Calculated properties

According to LDA, Al3Fe2Ni3 (Amm2, #38) (remark: doubtful: the cell and its end members may not have kept one structure) has an energy relative to the composition-weighted average of Fe5Al3 and Ni5Al3 in their Cmmm forms of 28.42 meV atom⁻¹.